Compound & Case & Functional & Remark & Result \\
\hline
diamond (C) & H$_{\mathrm{i}}$-H$_{\mathrm{i}}$, charge 0, C3v symmetry, local vibrational mode: the highest of 3, shared by the defect's H and H & r2SCAN meta-GGA & - & harmonic frequency 3824 cm⁻¹; wavenumber ν̃ in the harmonic approximation for ²H on both H sites of the defect 2780 cm⁻¹; harmonic frequency with ¹³C replacing one ¹²C atom 1.02 Å from the defect's H 3818 cm⁻¹ \\
α-cristobalite SiO$_{2}$(101) surface with 4.9 single silanol groups per nm² & band of the symmetric C-H stretch of CH3 bonded to O (3 modes per cell) at the reacting site after the step O-H* + Hf(OMe)4 → O-Hf(OMe)3* + MeOH, lateral cell size 1.6 nm² & GGA-PBEsol & such values missed their lab check in r2SCAN+rVV10; the product may have lower forms & intensity-weighted mean harmonic frequency 2913 cm⁻¹ \\
clean Si(111)-2×2 with adatoms & gain peak (mostly the antisymmetric C-H stretch of CH3 bonded to Si) in the infrared difference spectrum (after less before, reacting groups only, field normal to the surface, 20 cm-1 line width) of the step SiH3CH3(g) → SiH2CH3* + H* (at an adatom and the nearest rest atom (bare Si and bare Si)), lateral cell size 1.5 nm² & r2SCAN+rVV10 & the product may have lower forms & harmonic vibrational frequency 3105 cm⁻¹ \\
β-Si$_{3}$N$_{4}$ & B$_{\mathrm{Si}}$-C$_{\mathrm{Si}}$, charge +1, Cs symmetry, local vibrational mode: the highest of 4 found about its light atoms, mainly a stretch of N-C & RPBE at r2SCAN's lattice & further local modes may be missing & harmonic frequency 1279 cm⁻¹ \\